PBEsol gives Cl on the S site in Ni2TlS2 in I4/mmm (1 in 10) a mean distance between the dopant and its 4 nearest neighbours of 3.073 Å and a relative variation of the volume per atom of 3.899 %. PET-MAD-S 1.6+D3(BJ) (machine-learned potential) predicts that a (100) slab of TiO2-II in Pbcn (9.2 Å film) has a surface formation energy of 1.73 J m⁻². Measurements on TiO2 (rutile, P42/mnm) find a mean surface energy of 2.2 J/m² (surface enthalpy). PBE gives a neutral Li vacancy in ferroelectric LiTaO3 (40-atom cell, from the pure elements) a formation enthalpy of 4.94 eV. PBEsol gives a (001) slab of Th2CeO6 in Immm (5.8 Å film) an E_vac − E_CBM of 2.58 eV. PBE gives a (010) slab of TiTaAl4 in Amm2 (5.9 Å film) a surface formation energy of 1.79 J m⁻². PBE+D3 gives the (110) surface of Li3Cd in Fm-3m (9.3 Å film) a work function φ of 3.11 eV. rVV10 gives Mg substituting for Sb in AsSbSe3 in Pnma (1 in 8) a ΔE_sub of -1.17 eV. PET-OMat-S (machine-learned potential) predicts that Ni6CuIn3Au2 in Pmm2 has a Debye characteristic temperature from elastic data of 266.4 K. HSE06@PBE gives a (11-20) slab of Zn2SeTe in P3m1 (8.3 Å film) an E_vac − E_CBM of 3.23 eV. PBEsol predicts that MnW3 in Fm-3m (remark: doubtful) has a net magnetization of 0.17 μB per atom. r2SCAN gives N on the O site (site 2 of 7) in LaTa3O9 in C2/m (1 in 18) a cell spin magnetic moment of 1 Bohr magnetons and a maximum site-projected spin moment of 0.528 Bohr magnetons. HSE06 predicts that a sheet of CrSBr in Pmmn (1 layer) has an E_vac − E_CBM of 5.07 eV. SCAN predicts that a neutral Te-on-Pt antisite defect in PtMoSe3Te in P3m1 (24-atom cell, from the pure elements) (remark: doubtful: it includes the strain energy of another functional's geometry) has a formation enthalpy of 0.77 eV. LDA predicts that ZrMoIr2Si2 in Pmc2_1 has a mean density of states in a window of roughly ±0.4 eV centred on EF of 0.510 states/eV per atom. vdW-DF-cx gives a (110) slab of B2 NiMn in Pm-3m (6.2 Å film) a mean density of states in a window of roughly ±0.2 eV centred on EF of 0.798 states/eV per atom, a spin polarization near EF of -11.46 % and a maximum site-projected spin moment of 3.740 Bohr magnetons. PBEsol predicts that a (100) slab of β-NaFeO2-type MgSiN2 (7.9 Å film) has an E_vac − E_CBM of 2.65 eV. r2SCAN predicts that Ag2As2S3TeSe2 in Cm has a calculated Eg of 0.38 eV. PET-MAD-S 1.6 (machine-learned potential) gives SnGe2N4 in Pm a bulk modulus of 125 GPa. LDA gives a 2D slab of PTeAsSe2 in Cm (2 layers) (remark: doubtful) an ionization potential (IP) of 4.84 eV. vdW-DF-C09 gives a 2D slab of Hf2Se3S3 in Pm (1 layer) (remark: doubtful) an ionization potential (IP) of 5.65 eV. HSE06@PBE predicts that a 2D slab of WSeS in C2/m (3 layers) has an E_vac − E_CBM of 3.57 eV. PBE+D3(BJ) predicts that a 2D slab of NbSSe in P3m1 (2 layers) has a mean density of states in a window of roughly ±0.2 eV centred on EF of 0.619 states/eV per atom. PBEsol predicts that a slab cut parallel to the (110) plane of Cs2PtBr6 (about 8 Å thick) has an ionization potential (IP) of 6.38 eV. PBEsol predicts that the (11-20) surface of NiFe in R-3m (7.4 Å film) has a surface formation energy of 2.65 J m⁻².